First-principles data

We ran r2SCAN meta-GGA on monoclinic LaTl2BiSe4 (P2/m) and found that its elastic Debye temperature is 177.7 K. When monoclinic Sr2ZnGeN (P21/m) is calculated with DFT (PBEsol), the formation energy is -0.6 eV per atom. When Sr3CaS4 (Cmmm) is calculated with HSE06 hybrid DFT, the formation energy is -2.3 eV per atom. We ran vdW-DF2 on Re substituting for Al in L12 TiAl3 (Pm-3m) (1 in 24) and found that its density of states within about 0.4 eV of the Fermi level is 0.495 states/eV per atom. We ran PET-MAD-S 1.6 (machine-learned potential) on HfPd4Zn5 (P4/mmm) and found that its formation energy is -0.5 eV per atom. When tetragonal Zr4HF3 (I-42m) is calculated with DFT-LDA (remark: doubtful: it includes the strain energy of another functional's geometry), the energy of mixing from ZrH and ZrF in the P42/mmc structure is -78.39 meV/atom. We ran DFT-LDA on the (110) surface of ZrIrCuAl (F-43m) (8.9 Å film) and found that its density of states within about 0.2 eV of the Fermi level is 0.606 states/eV per atom. When a neutral N vacancy in SrCaNI (P63mc) (32-atom cell) is calculated with DFT (PBEsol) (remark: doubtful), the net spin moment of the cell is 0.333 μB and the largest spin moment on one atom is 0.017 μB.